Q: What does PBEsol give for RbMnC3N3 [No. 225] (at the lattice parameters of CsMnC3N3)?
A: The near-Fermi-level density of states (DOS, window half-width ≈ 0.4 eV) is 0.234 states/eV per atom, the DOS spin polarization near EF is -90.72 % and the largest local magnetic moment (spin contribution) is 1.440 μB.

Q: What does PBEsol give for Lu2Cu2S5 [P42/m]?
A: The near-Fermi-level density of states (DOS, window half-width ≈ 0.4 eV) is 0.301 states/eV per atom.

Q: What does LDA give for Zr3Si [No. 221]?
A: The near-Fermi-level density of states (DOS, window half-width ≈ 0.4 eV) is 1.144 states/eV per atom.

Task: estimate the TPSS result for CZTS (Cu2ZnSnS4) [No. 40].
Answer: near-Fermi-level density of states (DOS, window half-width ≈ 0.4 eV) 0.298 states/eV per atom

Q: What does optB88-vdW give for MnCu14Ge [No. 123]?
A: The near-Fermi-level density of states (DOS, window half-width ≈ 0.4 eV) is 0.389 states/eV per atom, the DOS spin polarization near EF is -19.30 % and the largest local magnetic moment (spin contribution) is 3.580 μB.

Task: estimate the WC result for In5AlP2As4 [No. 99] (uniaxial strain ∥ [110]: -1%).
Answer: near-Fermi-level density of states (DOS, window half-width ≈ 0.4 eV) 0.449 states/eV per atom

Q: What does LDA give for CoNiAs [No. 62]?
A: The near-Fermi-level density of states (DOS, window half-width ≈ 0.4 eV) is 0.652 states/eV per atom.

Task: estimate the LDA result for C12H8N2Te4 [No. 2].
Answer: near-Fermi-level density of states (DOS, window half-width ≈ 0.4 eV) 0.096 states/eV per atom

Task: estimate the rev-vdW-DF2 result for Os3O6Br5Cl [Fmm2] (+2% uniaxial strain along [100]).
Answer: near-Fermi-level density of states (DOS, window half-width ≈ 0.4 eV) 0.691 states/eV per atom, strain energy 2.921 meV atom⁻¹ and uniaxial stress σ (positive in tension) 2.355 GPa

Q: What does TPSS give for Mo3ReS8 [No. 187]?
A: The near-Fermi-level density of states (DOS, window half-width ≈ 0.4 eV) is 0.314 states/eV per atom.

Task: estimate the rev-vdW-DF2 result for PtRuNiSi3 [No. 6].
Answer: near-Fermi-level density of states (DOS, window half-width ≈ 0.4 eV) 0.300 states/eV per atom

Q: What does r2SCAN give for KV2S2O [No. 123]?
A: The near-Fermi-level density of states (DOS, window half-width ≈ 0.4 eV) is 0.294 states/eV per atom and the largest local magnetic moment (spin contribution) is 1.708 μB.